formula; space group; case; theory; remark; result
Pd₉NiSn₂; #123; substitutional aluminum on the tin site, site fraction 1/4; MACE-MPA-0 (machine-learned potential); -; ΔE_sub -0.4 eV
Ga₅As₃Te₃; #25; neutral tellurium vacancy (3-fold site), 66-atom host supercell; LDA; -; DOS near EF (about ±0.4 eV) 0.110 states/eV per atom
In6ReO12; R-3; neutral O vacancy (4-fold site), 38-atom cell, from the pure elements; r2SCAN+rVV10; doubtful: it includes the strain energy of another functional's geometry; formation energy 3.7 eV
(110) BaVSn₂F₈ surface; #2; 10.4 Å thick film; r²SCAN; -; work function Φ 3.7 eV
Au₆CuIn₃; #148; -; HSE06; -; DOS near EF (about ±0.4 eV) 0.266 states/eV per atom
Sr2Cu; I4/mcm; -; PBEsol; -; "stiffness matrix element C33 38.03 GPa; stiffness matrix element C44 7.33 GPa; ν (Hill average) 0.292; longitudinal acoustic velocity (polycrystalline average) 3.082 km s⁻¹; vt (polycrystal) 1.672 km s⁻¹; Debye temperature derived from elastic moduli 172.2 K"
Mg4AuSn; R-3m; neutral Au interstitial, 24-atom cell; AM05; -; DOS near EF (about ±0.4 eV) 0.351 states/eV per atom
(110) Ba₄P₂O surface; #64; 13.0 Å thick film; HSE06; -; surface energy γ 0.6 J/m2
Ti₆O₇; #12; substitutional selenium on the oxygen site (site 3 of 4), site fraction 1/14; r²SCAN; -; "a-axis length 10.25 Å; lattice constant b 5.819 Å; c 5.196 Å; average distance from the impurity site to the 4 nearest atoms 2.448 Å; relative change in mean atomic volume 4.997 %"
LaPtGe₂; #11; substitutional tin on the germanium site (3-fold site), site fraction 1/16; r²SCAN; -; ΔE_sub 0.3 eV
ScTa₄Fe₅; #123; -; PET-OMat-S (machine-learned potential); -; "G_VRH 67.75 GPa; Young's modulus (Voigt–Reuss–Hill average) 180.7 GPa; stiffness matrix element C11 284.8 GPa; stiffness matrix element C12 133.8 GPa; stiffness matrix element C13 133.6 GPa; stiffness matrix element C33 259.2 GPa"
Ta8Mo; I4/mmm; (101) surface, 12.3 Å film; PET-MAD-S 1.6 (machine-learned potential); -; surface energy γ 2.9 J/m2